methylated a-SiO2 (SiOCH model) with 2.8 Si-CH3 and 1.4 OH per nm², reaction O-[C3H9Si]* + HfCl4 → O-HfCl3* + [C3H9Si]Cl at a full inhibitor layer of (dimethylamino)trimethylsilane (bound by SiMe3(NMe2) + H* → SiC3H9* + C2H7N; 0.7 per nm²), in-plane cell area 1.45 nm²
functional: r2SCAN+rVV10
remark: one patch of a glass that a learned potential made; the slab may have a lower form
Bader charge of the reacting O atom at the transition state: -1.59 e
Bader charge of the reacting Si atom at the transition state: 2.89 e
Bader charge of the reacting Hf atom at the transition state: 2.47 e
Bader charge of the reacting Cl atom at the transition state: -0.67 e

α-phase Al2O3(0001) surface after hydroxylation, with an areal density of bridging OH of 15.3 nm⁻², reaction O-H* + O-AlMe2* → (O)2AlMe* + CH4 (later ligand exchange; following O-H* + AlMe3 → O-AlMe2* + CH4; the grafted Al is bonded to one O and one OH of the surface), in-plane supercell area 1.37 nm²
functional: r2SCAN+rVV10
Bader charge of the reacting O atom at the transition state: -1.58 e
Bader charge of the reacting H atom at the transition state: 0.48 e
Bader charge of the reacting Al atom at the transition state: 2.51 e
Bader charge of the reacting C atom at the transition state: -0.58 e

non-crystalline HfO2 with 6.7 surface OH groups per square nanometer, reaction O-H* + HfCpCl3 → O-HfCl3* + CpH (HfCpCl3 = trichloro(cyclopentadienyl)hafnium) at a full inhibitor layer of bis(dimethylamino)dimethylsilane (bound by SiMe2(NMe2)2 + H* → SiC4H12N* + C2H7N; 1.7 per nm²), less one molecule per cell,, in-plane cell area 1.19 nm²
functional: r2SCAN+rVV10
remark: an unconfirmed saddle; one patch of a glass that a learned potential made; other bonds change too
Bader charge of the reacting O atom at the transition state: -1.29 e
Bader charge of the reacting H atom at the transition state: 0.58 e
Bader charge of the reacting Hf atom at the transition state: 2.45 e
Bader charge of the reacting C atom at the transition state: -0.15 e

hydroxylated monoclinic ZrO2(-111), with 4.5 bridging OH per nm², reaction O-[C3H9Si]* + MoCl5 → O-MoCl4* + [C3H9Si]Cl at a full inhibitor layer of (dimethylamino)trimethylsilane (bound by SiMe3(NMe2) + H* → SiC3H9* + C2H7N; 3.0 per nm²), less one molecule per cell,, 1.33 nm² cell
functional: r2SCAN+rVV10
remark: an unconfirmed saddle; other bonds change too
Bader charge of the reacting O atom at the transition state: -1.02 e
Bader charge of the reacting Si atom at the transition state: 2.93 e
Bader charge of the reacting Mo atom at the transition state: 2.22 e
Bader charge of the reacting Cl atom at the transition state: -0.62 e

non-crystalline TiO2 with 4.1 surface OH groups per square nanometer, reaction O-H* + Ru(EtCp)2 → O-Ru(EtCp)* + EtCpH (Ru(EtCp)2 = bis(ethylcyclopentadienyl)ruthenium) at a full inhibitor layer of pyridine (bound by pyridine + H* → C5H6N*; 1.4 per nm²), in-plane cell area 1.46 nm²
functional: r2SCAN+rVV10
remark: one patch of a glass that a learned potential made; the reference layer relaxed to a lower form
Bader charge of the reacting O atom at the transition state: -1.10 e
Bader charge of the reacting H atom at the transition state: 0.41 e
Bader charge of the reacting Ru atom at the transition state: 0.82 e
Bader charge of the reacting C atom at the transition state: -0.18 e

hydroxylated rutile SnO2(110) with 4.7 terminal OH and 4.7 μ-OH per nm², reaction O-H* + HfCl4 → O-HfCl3* + HCl (first ligand exchange), in-plane supercell area 1.29 nm²
functional: r2SCAN+rVV10
remark: sensitive to the slab's thickness
Bader charge of the reacting O atom at the transition state: -1.29 e
Bader charge of the reacting H atom at the transition state: 0.58 e
Bader charge of the reacting Hf atom at the transition state: 2.56 e
Bader charge of the reacting Cl atom at the transition state: -0.70 e

a-MoO3 surface (4.1 OH nm⁻²) representing the native oxide of molybdenum, reaction Ru(tmm)(CO)3 → Ru(tmm)(CO)2* + CO (Ru(tmm)(CO)3 = tricarbonyl(trimethylenemethane)ruthenium), in-plane cell area 1.46 nm²
functional: r2SCAN+rVV10
remark: its electronic state is in doubt; may be too low, as electrons probably enter the slab's coarsely sampled conduction band; one patch of a glass that a learned potential made
Bader charge of the reacting O atom at the transition state: -0.84 e
Bader charge of the reacting Ru atom at the transition state: 0.94 e
Bader charge of the reacting C atom at the transition state: 1.15 e

Cu2O(100) with 5.6 bridging OH per nm² (a model of copper's native oxide), reaction O-[C4H12NSi]* + HfCl4 → O-HfCl3* + [C4H12NSi]Cl at a full inhibitor layer of bis(dimethylamino)dimethylsilane (bound by SiMe2(NMe2)2 + H* → SiC4H12N* + C2H7N; 1.4 per nm²), 1.43 nm² cell
functional: r2SCAN+rVV10
Bader charge of the reacting O atom at the transition state: -1.24 e
Bader charge of the reacting Si atom at the transition state: 2.88 e
Bader charge of the reacting Hf atom at the transition state: 2.52 e
Bader charge of the reacting Cl atom at the transition state: -0.74 e

Re(0001) + 3.8 O nm⁻² (terrace), etch step *ReO + *O → ReO2(g) (the Re is an adatom, and takes O from the terrace), 1.05 nm² slab cell
functional: r2SCAN+rVV10
Bader charge of the reacting O atom at the transition state: -1.07 e